Computed values

Within HSE06 + one-dimensional multiphonon theory, Mg_B in h-BN (total spin moment of 1 μB in the 0 charge state and 0 μB in the -1 charge state) (remark: it has rearranged away from the named sites; from an extrapolated curve; other routes probably dominate; such values missed their lab check badly, and real capture can be far faster) is found to have a direct multiphonon capture cross-section at 300 K (hole capture at charge -1) of 2.2e-17 cm², a direct multiphonon capture cross-section at 150 K (hole capture at charge -1) of 2.7e-17 cm², a direct multiphonon capture cross-section at 450 K (hole capture at charge -1) of 2.7e-17 cm², a direct multiphonon capture coefficient at 300 K (hole capture at charge -1) of 1.7e-10 cm³/s and an activation energy of the capture cross-section near 300 K (hole capture at charge -1) of 0.00 eV.